Simulation summary

Compound  Case  Theory  Remark  Surface stress along the cell's 4.99 Å edge (positive if tensile) [N/m]  Surface stress perpendicular to the cell's 4.99 Å edge (positive if tensile) [N/m]  Magnitude of the shear surface stress along the cell's 4.99 Å edge [N/m]
isolated slab of 13 cation layers cleaved from bulk α-Ga2O3 (corundum, R-3c) along the (10-10) plane  indexed with a = 5.0 Å, b = 5.0 Å, c = 13.4 Å, no adsorbates  r2SCAN+rVV10  not checked against measurements  0.90  -0.88  0.01